DFT results

ZnNi4O5 (C2/m, No. 12) / r2SCAN+U / V/N: 9.3 Å³ per atom
Sc3CuN (Cmcm, No. 63) / DFT (r2SCAN) / V/N: 16.3 Å³ per atom